Calculated properties

| Compound | Space group | Theory | Remark | Energy relative to the P63mc structure [meV/atom] |
|---|---|---|---|---|
| SiC | P3m1, trigonal | r²SCAN | doubtful: it includes the strain energy of another functional's geometry | 1.01 |